Computed values

| compound | space group | system | functional | remark | result |
|---|---|---|---|---|---|
| MgCr₃VS₈ | R3m | lead incorporated on the chromium sublattice, on 1 of 6 sublattice sites | TM | doubtful: it includes the strain energy of another functional's geometry | substitution energy 2.04 eV |
| Y2PTe | R-3m | - | MACE-MPA-0 (machine-learned potential) | - | elastic constant C44 54.44 GPa; Poisson's ratio (Hill average) 0.235 |
| SrCuMnGe₂(100) surface | I4̄m2 | 4.2 Å thick film | GGA-PBEsol | - | mean distance to the nearest neighbour 2.544 Å; distance between the film's outermost nuclei 2.945 Å; shortest distance between two atoms 2.394 Å |
| stannite-type CZTS | - | zirconium incorporated on the zinc sublattice, on 1 of 4 sublattice sites | r²SCAN | - | substitution energy -0.48 eV |